crystal & symmetry & system & functional & remark & result \\
\hline
alpha-Al2O3 & R-3c & Au on Al's site, charge -2, Au relaxed off the site, no free-carrier scattering, 1e20 defects/cm³, averaged over directions & PBEsol (partly with r2SCAN force constants) + T-matrix and Boltzmann transport & the same calculation in r2SCAN missed its lab check on dopants that give free carriers; the defect's scattering is probably a little low & κL (300 K, defect IFC perturbation only) 26.8 W/(m·K) \\
gas-phase reaction e + GaClBr2 → GaBr2 + Cl⁺ + 2e & - & - & B2GP-PLYP-D3(BJ)//ωB97X-D3(BJ) & not checked against measurements & minimum energy thermochemically required for the reaction at 0 K 16.91 eV \\
bixbyite indium sesquioxide & Ia-3 & O–Sn defect pair (O(i)–Sn(In)), charge -1, on the In site with 6 O at 2.13 to 2.23 Å, atom: Sn with 7 O at 2.06 to 2.30 Å, part of the defect & r²SCAN & - & ground-state q_Bader(Sn) 2.50 e \\
amorphous InGaZnO4 with a low mass density of 5.53 g cm⁻³ & - & In atom (bonded to 6 O; 3.94 Å from the defect) at an O vacancy (charge +2; the missing O was bonded to 3 In and 1 Ga; nearest metals Ga at 2.1 Å, In at 2.3 Å, In at 2.6 Å, In at 2.6 Å and Ga at 3.3 Å) & r²SCAN & such values missed their lab check, which had only other elements; a learned potential made the glass; includes a lasting rearrangement of the glass & quadrupole coupling constant C_Q of ¹¹⁵In 133 MHz; asymmetry parameter η of the electric field gradient tensor 0.76 \\
bare Si(100), with buckled dimers (p(2×2)) & - & band of the Si-O stretch of O bonded to Mo and Si (mixed with the Mo-O stretch of O bonded to Mo and Si; one mode per cell) at the reacting site after the step MoO2Cl2 → MoO2Cl* + Cl*, 1.2 nm² cell & rev-vdW-DF2 & the product may have lower forms & average bond length for the stretching mode 1.698 Å \\
p(2×1)-O/Mo(110) (0.5 ML, threefold hollow) & - & C atom (bonded to H, C and N; one of 2 alike) of intact adsorbed imidazole, coverage 0.89 per nm² & PBEsol ΔSCF on r2SCAN+rVV10 geometries & its lab check passed, but had no case like this; at best metastable, as a reacted form is lower & carbon 1s electron binding energy below the Fermi level after calibration against a single experimental peak 285.57 eV \\
LaPd2Ge2 & I4/mmm & r2SCAN structure & HSE06 & - & ballistic conductance per unit area across the (001) plane 0.741 ×10¹⁵ S/m²; ballistic conductance per unit area across the (100) plane 0.512 ×10¹⁵ S/m²; ballistic conductance per unit area across the (110) plane 0.508 ×10¹⁵ S/m²; ballistic conductance per unit area across the (101) plane 0.574 ×10¹⁵ S/m²; ballistic conductance per unit area across the (111) plane 0.539 ×10¹⁵ S/m² \\
vacant Si site near the interface between a pseudomorphic Si0.5Ge0.5 layer and its Si(001) substrate & - & 2.0 Å into the Si from interface 1, at a site bonded to 4 Si, Fermi level at the VBM of Si0.5Ge0.5, against Si & HSE06 & one site in one model; a nearby site is lower; a lower state of another sort isn't counted; not checked against measurements & formation energy of the defect with charge q = +2 4.90 eV; formation energy of the defect with charge q = +1 4.48 eV; formation energy of the defect with charge q = 0 4.18 eV; formation energy of the defect with charge q = -1 4.41 eV \\
isolated neutral Li–Pt atom pair & - & lowest electronic state found, positive if the Pt end is positive & scalar-relativistic r2SCAN & - & dipole moment at a separation of 0.4 Å -0.90 D; dipole moment at a separation of 0.45 Å -0.82 D; dipole moment at a separation of 0.5 Å -0.75 D; dipole moment at a separation of 0.6 Å -0.75 D; dipole moment at a separation of 0.7 Å -0.99 D; dipole moment at a separation of 0.8 Å -1.50 D \\
(501) symmetric tilt boundary with tilt axis [010] in C11b WSi2 & - & - & r²SCAN & not checked against measurements & grain boundary energy 1.572 J/m^2; excess volume per unit area 0.24 Å \\
amorphous HfO2 film surface with an areal OH density of 6.7/nm² & - & reaction [C2H5S]* + HfCl4 → Cl* + [C2H5S]HfCl3 at a full inhibitor layer of ethanethiol (bound by EtSH + OH* → C2H5S* + H2O; 3.3 per nm²), less one molecule per cell,, 1.19 nm² cell, gas at 10 Pa & transition-state theory on ωB97M-V//r2SCAN+rVV10 & not checked against measurements; from a constrained structure, not a true saddle; one patch of a glass that a learned potential made; the true top may be higher; with estimated vibrations & Arrhenius activation energy of the reaction from the adsorbed state at 250 °C 1.26 eV; log10[k(250 °C)/s⁻¹] for the adsorbed precursor state reacting 1.0; log10 of the reaction probability per impingement at T = 250 °C 0.0 \\
gas-phase ion-pair formation e⁻ + ZnCl(OMe) → ZnCl⁻ + OCH3⁺ (rearranged) + e⁻ & - & - & r2SCAN-D4//ωB97X-D3(BJ) & not checked against measurements & minimum energy thermochemically required for the reaction at 0 K 8.66 eV \\
free-standing ZrO2 slab (parent phase: polar orthorhombic Pca21, orientation: (111), cation layers: 5) & - & polar axis c, 1×2 cell, with 3 × (OH⁻ added on the positive face and H⁺ added on the negative face) per 92 Å² cell & r2SCAN on r2SCAN+rVV10 geometries & not checked against measurements; includes the effect of the field from its faces' net charge & surface excess energy per unit area relative to the parent crystal and gaseous H2O at 0 K, averaged over both sides 0.866 J/m^2; formation energy relative to monoclinic P21/c bulk and gas-phase H2O at 0 K 297.2 meV per cation; energy of reaction of the pristine film with H2O, per charge pair formed on its faces (negative if exothermic) -1.839 eV \\
adsorbed Si2H6 on the silicon-terminated (111) surface of C54-phase TiSi2 already bearing 8.8 bromine adatoms per square nanometer & - & 1.36 nm² cell & optB88-vdW//rev-vdW-DF2 & the same calculation in rev-vdW-DF2 missed its lab check on clean surfaces; the surface itself rearranges; the layer has a lower arrangement that the search missed; may include a further rebuilding of the surface; the layer is metastable & adsorption energy ΔE_ads (exothermic negative) -0.43 eV \\
ReF6 adsorbed on the clean Cu(111) surface & - & coverage 1.14 per nm², intact & r2SCAN+rVV10 & - & slab deformation energy 0.06 eV; adsorbate contribution to the deformation energy 0.88 eV; E_int between the deformed adsorbate and surface -2.72 eV; ΔEc,nl on adsorption (nonlocal dispersion term) -0.35 eV \\
splitting of a free GeH3Cl molecule into neutral GeH2Cl and H fragments & - & - & B2GP-PLYP-D3(BJ)//ωB97X-D3(BJ) & not checked against measurements & bond strength (BDE, 0 K) 3.45 eV \\
bare Ru(0001) & - & ordered monolayer of the thiol C10H5F17S (R-SH → RS* + ½ H2, R = 1H,1H,2H,2H-perfluorodecyl), 2.27 molecules per nm², 1 per cell & optB88-vdW on rev-vdW-DF2 geometries & not checked against measurements; noisy by about 0.05 eV & work function Φ of the uncoated substrate 5.32 eV \\
excess Sn atom in non-crystalline SiO2 & - & charge +1, mean over cells' lowest sites & r²SCAN & this method missed its lab check; a learned potential made the glass & shortest Sn–X distance (X = any atom) 2.42 Å \\
Sr2Nb5O9 & P4/mmm & r2SCAN structure & PBEsol + Boltzmann transport with a constant mean free path & not checked against measurements & Δρ⊥/ρ0 (orbital, averaged over three axes, Bλ = 100 T·nm) 1.1 %; Δρ⊥/ρ0 (orbital, averaged over three axes, Bλ = 1000 T·nm) 49 %; longitudinal orbital magnetoresistance Δρ/ρ at Bℓ = 100 T nm, averaged over three axes 0.21 %; longitudinal orbital magnetoresistance Δρ/ρ at Bℓ = 1000 T nm, averaged over three axes 2.0 % \\
α-cristobalite SiO2(101) with 4.9 single Si-OH groups per nm² & - & reaction O-MoOCl3* + H2O → O-MoOCl2(OH)* + HCl (co-reactant's ligand exchange; following O-H* + MoOCl4 → O-MoOCl3* + HCl; the grafted Mo is bonded to one O of the surface), 1.63 nm² cell & rev-vdW-DF2//r2SCAN+rVV10 & not checked against measurements & adsorption energy before reaction, E(adsorbed) − E(separated) -0.84 eV; reaction energy with both reactants and products at infinite separation 0.19 eV; ΔE_rxn from the separated reactants to the separated products, at the most favourable site found -0.11 eV; product-complex energy relative to the separated reactants (products adsorbed, not yet desorbed) -0.33 eV; product desorption energy 0.52 eV \\
C-doped InAs (F-43m, 6.6×10²⁰ cm⁻³, 3.7% of In sites substituted) & - & periodic array of neutral dopants, at the undoped r2SCAN+rVV10 lattice, no spin-orbit coupling & TASK on r2SCAN geometries & not checked against measurements; its carriers are neither clearly free nor bound; the conduction band edge is ill-defined & E(lowest split CBM level, doped) − E_CBM(undoped) -0.873 eV; spectral weight of the lowest level of the split conduction band edge 44 %; energy shift on doping of the second-lowest component of the split conduction band minimum 0.504 eV; spectral weight of the second-lowest level of the split conduction band edge 51 % \\
clean m-HfO2(-111) & - & top Hf atom (originally bonded to 6 O) carrying 2 HCOO (the surface has 2 H on its O atoms), 1.31 nm² cell & r2SCAN+rVV10 & a state may be metastable & Bader charge on Hf 2.75 e; total ligand charge by Bader partitioning -1.52 e; outward displacement Δz of the hafnium atom 0.00 Å; shortest bond length between the Hf atom and the surface 2.07 Å; number of bonds still linking the Hf atom to the surface 5 \\
beta-Si3N4 (0001) with 6.0 OH and 6.0 NH groups per nm² & - & bis(ethylcyclopentadienyl)ruthenium adsorbed on a full inhibitor layer of bis(dimethylamino)dimethylsilane (bound by SiMe2(NMe2)2 + H* → SiC4H12N* + C2H7N; 2.0 per nm²), less one molecule per cell,, 1.50 nm² cell & ωB97M-V//r2SCAN+rVV10 & not checked against measurements; the slab has a lower form & adsorption energy for molecular (undissociated) adsorption, negative if favourable -1.26 eV \\
Sn-doped polar orthorhombic HfO2 (Pca2₁) with Sn on 6.25% of cation sites & - & stress-free, one quasi-random Hf30Sn2O64 cell, uniform polarization reversal through the tetragonal structure & HSE06 on r2SCAN+rVV10 geometries & - & calculated VBM–CBM gap (at the transition state) 5.80 eV \\
the gas-phase ligand exchange Ni(CH2CHCH2)Cp + BH3 → NiHCp + BH2CH2CHCH2 & - & - & collision-limit rate theory on ωB97M-V//ωB97X-D3(BJ) & not checked against measurements; no saddle was found, and the real rate may be far lower; needs a change of spin, so may be far slower & upper limit on log10 of the high-pressure limiting rate coefficient in cm³ molecule⁻¹ s⁻¹ for the triplet channel at 100 °C -16.4; upper limit on log10 of the high-pressure limiting rate coefficient in cm³ molecule⁻¹ s⁻¹ for the triplet channel at 200 °C -14.2; upper limit on log10 of the high-pressure limiting rate coefficient in cm³ molecule⁻¹ s⁻¹ for the triplet channel at 300 °C -12.7; upper limit on log10 of the high-pressure limiting rate coefficient in cm³ molecule⁻¹ s⁻¹ for the triplet channel at 400 °C -11.7 \\
reactant complex (RC) for gas-phase formation of MoH(OSi(NH2)3)F4 from MoOF4 and SiH(NH2)3 & - & singlet; second reactant: a molecular model of a hydride on nitride; surface modeled: silicon nitride & ωB97X-D3(BJ) & - & Si–H distance (bond broken in the reaction) 1.48 Å; Si-H Mayer bond order (bond broken by the reaction) 0.97; Mo-H bond distance (bond that forms during the reaction) 3.59 Å; MBO(Mo–H) for the bond formed during the reaction 0.00; Si-O bond distance (bond that forms during the reaction) 3.75 Å; MBO(Si–O) for the bond formed during the reaction 0.00 \\
gas-phase reaction CH3CH2OH + SiH(NH2)3 → H2 + Si(NH2)3(OCH2CH3) & - & second reactant: a molecular model of a hydride on nitride; surface modeled: silicon nitride & CCSD(T)//ωB97X-D3(BJ) & not checked against measurements & enthalpy barrier at 298 K with respect to the free reactants on the singlet potential energy surface 106.4 kJ/mol \\
pre-reactive complex for MoOF4 + cyclo-(OSiH2OSiH2OSiH2) → MoO(OSiH2OSiH2OSiH2F)F3 (gas phase) & - & singlet; second reactant: a molecular model of a siloxane ring of three Si; surface modeled: silica & PW6B95-D3(BJ)//ωB97X-D3(BJ) & not checked against measurements & ΔH(298 K) relative to separated reactants -55.0 kJ/mol \\
AlN(10-10) terminated by Al–NH2 and N–H groups (one per surface Al and N, respectively) & - & reaction N-AlMe2* + NH2 → N-AlMe(CH2)* + NH3 (hydrogen abstraction by a radical; following N-H* + AlMe3 → N-AlMe2* + CH4; the grafted Al is bonded to one N and one NH2 of the surface), 0.93 nm² cell & rev-vdW-DF2//r2SCAN+rVV10 & not checked against measurements; no other adsorption site was searched & E(pre-reaction complex) − E(surface) − E(gas-phase reactant) -0.20 eV \\
gaseous AlH2(OSiH3) & - & name: dihydrido(siloxo)aluminium & B2GP-PLYP-D3(BJ)//ωB97X-D3(BJ) & not checked against measurements & ionization energy without geometry relaxation 10.71 eV; adiabatic IE 10.29 eV; electron affinity (adiabatic) 0.26 eV; vertical detachment energy (VDE) of the anion 1.16 eV \\
ring fragment cyclo[CH(SiI3)CHCHCHCH] adsorbed on the Si-terminated NiSi2(111) facet & - & - & RPBE//rev-vdW-DF2 & the same calculation in rev-vdW-DF2 missed its lab check & adsorption energy ΔE_ads (exothermic negative) -0.12 eV; formation energy referenced to gas-phase HI, SiH4, CH4 and H2 4.75 eV \\
the reaction H2* + F* → HF* + H* on Al-terminated γ-TiAl(110) & - & - & optB88-vdW//rev-vdW-DF2 & the same calculation in rev-vdW-DF2 missed its lab check; only an estimate, as no saddle converged & activation barrier from reactants adsorbed at infinite separation 1.33 eV \\